compound	space group	system	method	remark	result
AlN(10-10), with one OH on each top Al and one H on each top N	-	band of the antisymmetric Al-N stretch of NH bonded to three Al (mixed with the skeletal bend at NH bonded to three Al; skeletal bend at Al bonded to three N and O; 9 modes per cell), 0.9 nm² cell	r2SCAN+rVV10	-	average bond length for the stretching mode 1.889 Å; bond-projected interatomic force constant in Cartesian coordinates 9.5 eV/Å²; relative weight of the specified vibration in the band 56 %
gaseous GeH2(NiPr2)	-	name: (diisopropylamido)dihydridogermanium	ωB97M-V//ωB97X-D3(BJ)	not checked against measurements	adiabatic ionisation energy 6.18 eV
baddeleyite (zirconium oxide)	-	tellurium on the oxygen site, at the O site with 3 Zr neighbors (average distance 2.09 Å), spin moment 1 μB in the +3 charge state and 0 μB in the +2 charge state, with the +3 charge state in a metastable structure	r2SCAN	it has rearranged away from the named sites; one charge is never the lowest (negative U); such energies were too low in their lab check	E_em^vert (e⁻ capture, initial q = +3) 1.99 eV; vertical optical ionization energy, electron to the conduction band, initial charge state +2 3.66 eV
bcc W(110) capped with a thin melt-quenched SiOCH layer	-	surface cell of 114 Å², layer of 51 atoms/nm², ensemble average over 2 samples	r2SCAN	a learned potential made the layer	mean length of the W–C bonds joining the added atoms to the substrate 2.28 Å; mean length of the W–H bonds joining the added atoms to the substrate 1.96 Å; mean length of the W–O bonds joining the added atoms to the substrate 2.07 Å; mean length of the W–Si bonds joining the added atoms to the substrate 2.75 Å
isolated neutral Al–Sb atom pair	-	lowest electronic state found, positive when Sb carries the partial positive charge	scalar-relativistic r2SCAN	-	dipole moment μ at an interatomic distance of 0.2 Å -1.57 D; dipole moment μ at an interatomic distance of 0.25 Å -2.51 D; dipole moment μ at an interatomic distance of 0.3 Å 0.07 D; dipole moment μ at an interatomic distance of 0.35 Å -0.80 D; dipole moment μ at an interatomic distance of 0.45 Å -1.90 D; dipole moment μ at an interatomic distance of 0.5 Å -0.88 D
gallium(III) phosphide	-	hydrogen in an interstitial position, ground-state configuration along the migration path	r2SCAN	not checked against measurements	algebraically smallest eigenvalue of P_ij, the elastic dipole tensor, in the -1 charge state with E_F at the valence-band edge (positive if the crystal expands) -0.1 eV; intermediate principal double-force moment of the defect (elastic dipole, positive = expansive), charge -1, Fermi level at the top of the valence band 2.0 eV; maximum eigenvalue of the elastic dipole tensor P_ij for q = -1 and E_F = E_VBM (positive = expansive) 2.0 eV
tetragonal barium titanium oxide	No. 99	arsenic in an interstitial position, under the most favourable growth conditions for the dopant, Δμ_As = 0 eV relative to the elemental phase	r2SCAN with HSE06 band edges	the perfect host is probably unstable at 0 K; a lower state may be missing; not checked against measurements	ΔE_f(q = +4) with the Fermi energy at the VBM -2.81 eV; ΔE_f(q = +3) with the Fermi energy at the VBM -1.50 eV; ΔE_f(q = +1) with the Fermi energy at the VBM 4.60 eV; ΔE_f(q = 0) with the Fermi energy at the VBM 7.61 eV; ΔE_f(q = -1) with the Fermi energy at the VBM 10.17 eV; E_form (E_F at midgap) 3.46 eV
wz-AlN:B,Y with 16.7% B and 16.7% Y as percentages of all cation sites	-	zero stress, one Al32B8Y8N48 special quasirandom structure (SQS)	r2SCAN	-	basal-plane static dielectric constant at fixed strain 10.65; static dielectric tensor component ε_33 at fixed strain 13.17
pristine Cu(100)	-	ordered monolayer of the thiol C4H10S (R-SH → RS* + ½ H2, R = butyl), molecules packed at 4.51 per nm², 2 to a cell	BEEF-vdW on rev-vdW-DF2 geometries	this kind of calculation missed its lab check; without the metal adatoms that real thiolates bind; such changes were mostly too negative	work function change upon coating -1.23 eV
bare Ru(0001) surface	-	reaction PhSH → S* + C6H5* + H* (in which further bonds part too; PhSH = benzenethiol), 1.01 nm² supercell	r2SCAN+rVV10	-	d_TS(C–S) of the bond cleaved in the reaction 2.09 Å; lower limit on the imaginary-mode wavenumber at the TS 292 1/cm
elementary step *MoO2Cl2 + *AlH3 → *AlH3Cl + *MoO2Cl on the Mo(110) surface	-	-	harmonic transition-state theory on optB88-vdW//rev-vdW-DF2	the same calculation in rev-vdW-DF2 missed its lab check on barriers; only an estimate, as no saddle converged	base-10 logarithm of the per-site forward rate constant in s⁻¹ at 200 °C and unit coverages -4.4; base-10 logarithm of the per-site forward rate constant in s⁻¹ at 300 °C and unit coverages -1.5; base-10 logarithm of the per-site forward rate constant in s⁻¹ at 400 °C and unit coverages 0.5
a-InGaZnO4 (cooling rate 270 K/ps)	-	O atom (bonded to 2 In and 1 Ga; 3.09 Å from the defect) at an O vacancy holding one H (charge -1; as H on metal; the missing O was bonded to 2 In and 2 Zn; nearest metals Zn at 1.8 Å, In at 2.1 Å, Zn at 2.1 Å, In at 2.4 Å and Ga at 3.3 Å)	r2SCAN	not checked against measurements; a learned potential made the glass; it may ionize in a larger cell; metals trap two of the electrons, and in HSE06 such forms are almost never as stable as charge +1; without the cell's charged background, about 0.2 eV higher per unit of positive charge; with the core hole its sign may differ	initial-state ΔBE(O 1s) vs. the O mean in the defect-free film -0.71 eV; initial-state oxygen 1s core-electron binding energy minus that of the same atom without the defect 0.09 eV
TiN(111)/orthorhombic Hf0.5Zr0.5O2/TiN(111) stack with 5.6 additional O atoms per nm²	-	Hf atom (bonded to 6 O at 2.07 to 2.48 Å and 1 C at 2.12 Å; bonded to the added C; 2.8 Å into the orthorhombic Hf0.5Zr0.5O2 from the electrode's outer plane that the polarization points towards) at C on O's site (1.4 Å outside the electrode's outer plane that the polarization points towards) in a stack	PBEsol ΔSCF on r2SCAN geometries	atoms' shifts narrowly missed their lab check; one small model of the interface; the oxide has a head-to-head domain wall; a final state screened by an electron from the metal, up to 1 eV under the poorly screened one; the oxide's binding energies are probably too high	Fermi-referenced Hf 4f binding energy of the solid minus the vacuum-referenced value for HfF4 gas -8.87 eV
OH-terminated α-cristobalite SiO2(101) bearing 4.9 single Si–OH groups per square nanometer	-	C atom (in C6H19HfN4; bonded to 2 H, N and C; one of 2 alike) of the adsorbed product of the step O-Hf(NEtMe)3* + N2H4 → O-Hf(NEtMe)2(NHNH2)* + HNEtMe (earlier: Hf(NEtMe)4 binds at O-H and loses NEtMe as HNEtMe), areal coverage of 0.61 per square nanometer	HSE06 ΔSCF on r2SCAN+rVV10 geometries	not checked against measurements; the product may have lower forms	shift in C 1s core binding energy relative to carbon attached to 2 H, N and another C in Hf(NMeEt)4 gas -0.07 eV
the gas-phase reaction HfCpEt3 → HfCpHEt2 + C2H4	-	-	PBE0-D3(BJ)	not checked against measurements	298 K reaction enthalpy 126.3 kJ mol⁻¹; reaction entropy at 298 K and 1 bar 131 J/(mol K)
the gas-phase reaction SnBr3 → SnBr2 + Br	-	-	CCSD(T)//PBE0-D3(BJ)	-	bond strength as the dissociation enthalpy at T = 298 K 128.9 kJ mol⁻¹